Simulation summary

Formula	Symmetry	Theory	Result	lab value
hexagonal Pt3U	-	PBEsol	near-Fermi-level density of states (DOS, window half-width ≈ 0.2 eV) 1.681 states/eV per atom; spin polarisation near the Fermi level 68.61 %; maximum local spin moment 1.188 μB	ordered moment = 0.02 μB (MgCd3 type, for U, approximate value, neutron diffraction)
Mo5Ir4Ni	P4/mmm	HISS	near-Fermi-level density of states (DOS, window half-width ≈ 0.2 eV) 0.383 states/eV per atom	-